Simulation summary

ScReAl (Cmcm), (021) facet by r²SCAN -> work function 3.53 eV
La3Ga4Ge4 (P2/m), (10-4) facet by r2SCAN+rVV10 -> work function 3.86 eV
CaPdBi (Pnma), (210) surface by r2SCAN+rVV10 -> work function 3.66 eV
IrGe (Pnma), (001) facet by r²SCAN -> work function 4.67 eV
Ba6Ga2O (P2_1/c), (001) facet by r²SCAN -> work function 2.20 eV
NdVGe3 (P6_3/mmc), (10-10) facet by r²SCAN -> work function 4.21 eV
FeCo6 (I4/mmm), (107) facet by r²SCAN -> work function 4.88 eV
Ni3CoO6 (R-3), (01-18) surface by r²SCAN -> work function 6.25 eV
WNi3 (Pmmn), (001) surface, no spin by r2SCAN+rVV10 -> work function 4.96 eV
Hf4Al3 (P6/mmm), (11-21) facet by r²SCAN -> work function 3.97 eV
Rh9Te16 (P2/m), (101) facet by r2SCAN+rVV10 -> work function 5.02 eV
pyrochlore Ca2Sb2O7, (110) facet by r2SCAN+rVV10 -> work function 5.63 eV
Pd8Ga2Te (C2/m), (51-1) facet by r²SCAN -> work function 4.74 eV
NdPd3S4 (Pm-3n), (211) surface by r²SCAN -> work function 5.00 eV
Zr2SbP (P6_3/mmc), (10-12) facet by r²SCAN -> work function 3.30 eV
Sc5Ge3 (P6_3/mcm), (10-12) facet by GGA-PBEsol -> work function 3.76 eV
BaPd2Zn2 (Fddd), (111) facet by r²SCAN -> work function 2.39 eV
Cu4Au3Al (Immm), (114) surface by r²SCAN -> work function 4.91 eV
Li4Ag4In (P-3m1), (20-23) facet by r²SCAN -> work function 3.42 eV
Heusler MgPd2Sb, (111) facet by r2SCAN+rVV10 -> work function 4.81 eV
Sc3Zr4N8 (P-1), (120) surface by r²SCAN -> work function 2.73 eV
CoNi7Si8 (P-1), (010) facet, spin polarisation off by r²SCAN -> work function 4.69 eV
Sc2Al (P6_3/mmc), (11-20) facet by r2SCAN+rVV10 -> work function 3.80 eV
SrRhPtSn2 (P4/nmm), (201) facet by r²SCAN -> work function 3.63 eV